DFT results

the gas-phase dissociation CuBr2⁺ → CuBr + Br⁺ by ωB97M-V//ωB97X-D3(BJ) (remark: not checked against measurements; the double hybrid and the other functionals disagree; a ground state's spin is unsure) => energy change on dissociation at 0 K 3.69 eV
IrAl (space group Pm-3m), freestanding [110]-oriented nanowire, 0.98 nm in diameter,, 24 atoms/cell, cell formula Al<sub>12</sub>Ir<sub>12</sub>, 300 K, I ∥ wire axis by r2SCAN (remark: not checked against measurements) => ballistic conductance 7.33 G₀, ballistic Landauer conductance per cross-sectional area G/A 0.746 ×10¹⁵ S/m², ballistic conductance per unit area normalised by its bulk value 2.44, conductivity relative to bulk at the same constant relaxation time 1.67
bare WC(0001), ending in W, recoil ejection of C from the surface, kick along the outward normal to the C atom, which has 6 C-W bonds to the surface and lies 1.35 Å below the highest atom, 0.88 nm² cell at 0 K, one trajectory after a recoil of 12.58 eV by r2SCAN molecular dynamics => carbon height increase Δh at 33.83 fs 3.57 Å, carbon height increase Δh at 40.21 fs 4.01 Å, carbon height increase Δh at 49.88 fs 4.54 Å, carbon height increase Δh at 62.4 fs 5.07 Å, carbon height increase Δh at 74.99 fs 5.51 Å
gas-phase dissociative ionization e⁻ + TeCl(NMe2) → TeCl⁺ + NMe2 + 2 e⁻ by ωB97M-V//ωB97X-D3(BJ) (remark: not checked against measurements) => thermochemical threshold at 0 K 10.81 eV
AuAl (space group P2<sub>1</sub>/m), Al-rich by 0.2 at.%, β = 92° by PBEsol + dilute-defect thermodynamics (remark: the same calculation in r2SCAN missed its lab check on diffusion in compounds; a lower path may exist) => effective activation energy at 300 °C of diffusion by the Au vacancy, formation plus migration (across (001)) 1.75 eV, effective activation energy at 300 °C of diffusion by the Al antisite-vacancy pair, formation plus migration (across (001)) 1.64 eV, effective activation energy at 300 °C of diffusion by the Au antisite-vacancy pair, formation plus migration (across (001)) 4.32 eV, effective activation energy at 300 °C of diffusion by the divacancy, formation plus migration (across (001)) 2.44 eV, effective activation energy at 300 °C of diffusion by the Al interstitial, formation plus migration (across (001)) 2.32 eV
the reaction CpH* → (Cp)* + H* on Ru(10-15) by harmonic transition-state theory on RPBE//rev-vdW-DF2 => decadic logarithm of the forward rate coefficient in s⁻¹ at 200 °C 7.7, decadic logarithm of the forward rate coefficient in s⁻¹ at 300 °C 8.6, decadic logarithm of the forward rate coefficient in s⁻¹ at 400 °C 9.3, log10(k<sub>rev</sub>/s⁻¹) at 300 °C, per site at unit coverages 5.1, log10 γ at 300 °C, γ = reaction probability per gas-surface collision 0.0
elementary step cyclo[CH(SiCl<sub>3</sub>)CHCHCHCH]_ads → Cp_ads + SiCl<sub>3</sub>_ads at the cobalt/silicon-terminated CoSi(100) surface by rev-vdW-DF2 (remark: this method missed its lab check) => activation energy from the adsorbed reactant 1.18 eV, TS energy vs. gas-phase reactant -0.40 eV
bare (111) face of platinum, MoO2Cl2 adsorbed on a full inhibitor layer of acetylacetone (enol) (bound by Hacac → C5H7O2* + ½ H2; 2.4 per nm²), less one molecule per cell,, simulation cell cross-section 1.67 nm² by optB88-vdW//r2SCAN+rVV10 (remark: not checked against measurements) => molecular adsorption energy, E(surface + molecule) − E(surface) − E(molecule) -1.60 eV